Computed values

| crystal | space group | case | theory | volume [Å³ per atom] |
|---|---|---|---|---|
| TaNb2P3 (tantalum niobium phosphide) | #8 | Cm-ordered, unlike-pair fraction 25% | PBEsol | 15.5 |
| sulfur hexachloride | #229 | - | r²SCAN+rVV10 | 25.3 |